First-principles data

| Crystal | Space group | Method | Remark | Mixing enthalpy with respect to P4/mmm PbSnS2 and P4/mmm PbSnTe2 [meV per atom] |
|---|---|---|---|---|
| Pb2S3Sn2Te | P4/mmm | HSE | doubtful: it includes the strain energy of another functional's geometry | 74.95 |
| PbSSnTe | Pmmm | SevenNet-0 (machine-learned potential) | doubtful: the cell and its end members may not have kept one structure | 83.14 |